Simulation summary

Crystal, Space group, Theory, Calculated band gap Eg [eV]
Na₃CoO₃, "P-1, no. 2", r²SCAN, 1.3
CsLuS2, R-3m, HSE06, 3.0